Computed values

Task: estimate the r2SCAN result for Ti2RuAl3 (P63/mmc).
Answer: electric field gradient Vzz at Ti 1.20 ×10²¹ V/m², (Vxx − Vyy)/Vzz at the Ti site 0.00, Ti quadrupolar coupling constant CQ (absolute value) 7.19 MHz, highest ν_NQR(Ti) 1.54 MHz, electric field gradient Vzz at Ru 2.00 ×10²¹ V/m² and (Vxx − Vyy)/Vzz at the Ru site 0.00